Simulation summary

PBEsol run on a-SiO2 with 4.1 surface OH sites per nm², band of the O-H stretch of hydrogen-bonded OH bonded to Si (the 2nd highest in wavenumber of 3 such; one mode per cell) at the reacting site after the step O-H* + SiMe3(NEt2) → O-SiMe2(NEt2)* + CH4, 1.5 nm² cell (remark: one small patch, and a learned potential made the glass; the product may have lower forms) finished: mean length of the stretching bonds = 1.008 Å